When YNiGa2 in Cmcm is calculated with r²SCAN, the heat of formation is -0.69 eV per atom. We ran a learned potential, harmonic, on a structure that the potential relaxed and DFT didn't on CsZr3RuSb3 in No. 176 and found that its lowest Γ-point optical phonon frequency from a machine-learned potential (negative if imaginary) is -84 cm-1, its ML-potential frequency of the top Gamma-point phonon excluding the LO shift is 255 cm-1, its MLIP-predicted frequency of the softest cell-doubling mode (negative for an unstable mode) is -82 cm-1, its frequency of the most unstable phonon mode with a machine-learned interatomic potential (negative, or 0 if all modes are stable) is -87 cm-1 and its MLIP maximum phonon frequency is 256 cm-1.